First-principles data

1. amorphous multicomponent oxide with In, Ga and Zn cations in a mole ratio of 2:1:1, O atom (bonded to 2 In and 1 Ga at 1.88 to 2.20 Å), quenched structure 1, no defects: r2SCAN (remark: such values missed their lab check; a learned potential made the glass) quadrupole coupling C_Q of ¹⁷O 5.16 MHz, field-gradient asymmetry η 0.24
2. amorphous multicomponent oxide with In, Ga and Zn cations in a mole ratio of 1:1:4, O atom (bonded to 1 In and 3 Zn; 3.89 Å from the defect) at interstitial H (charge +1; as a hydroxyl; nearest metals Zn at 2.5 Å, In at 2.6 Å, Ga at 2.7 Å, In at 2.8 Å and Zn at 2.9 Å): r2SCAN (remark: such values missed their lab check; a learned potential made the glass) quadrupole coupling C_Q of ¹⁷O -1.36 MHz, field-gradient asymmetry η 0.71
3. a-In-Zn-O (cation ratio In:Zn = 1:3), O atom (of a hydroxyl; neighbours Zn at 1.94 Å (which has 4 O), Zn at 2.07 Å (4 O), In at 2.38 Å (6 O); H at 0.973 Å; 0.97 Å from the defect) at interstitial H (charge -1; as a hydroxyl; nearest metals In at 2.4 Å, Zn at 2.5 Å, Zn at 2.6 Å, Zn at 2.8 Å and Zn at 2.9 Å): r2SCAN (remark: such values missed their lab check; a learned potential made the glass; it may ionize in a larger cell; metals trap two of the electrons, and in HSE06 such forms are almost never as stable as charge +1; includes a lasting rearrangement of the glass) quadrupole coupling C_Q of ¹⁷O -5.99 MHz, field-gradient asymmetry η 0.44
4. amorphous InGaZnO4 of low density (5.24 g/cm³), O atom (bonded to 2 Ga and 1 Zn at 1.85 to 1.92 Å), defect-free, quenched sample 7: HSE06 on r2SCAN geometries (remark: such values missed their lab check; a learned potential made the glass) quadrupole coupling C_Q of ¹⁷O 4.91 MHz